r²SCAN shifted to the HSE06 gap predicts that SrIrSbO6 in P-31c has a n(E ⊥ c) at 589 nm of 0.80 and a c-axis refractive index at 589 nm of 2.29.